First-principles data

At the hybrid DFT (HSE06) level, Cd_Al in α-aluminum oxide (charge +1, spin 1, about C3 symmetry, nucleus: Al with 6 O at 1.82 to 1.96 Å, 1.9 Å from the atom with the most spin, mean of 3 alike) (remark: the isotropic part lacks core polarization) shows a smallest-magnitude principal component of A(²⁷Al) of -5.76 MHz, a principal ²⁷Al hyperfine coupling of second-largest magnitude of -6.16 MHz and a ²⁷Al principal hyperfine constant A_ii (largest in magnitude) of -6.74 MHz.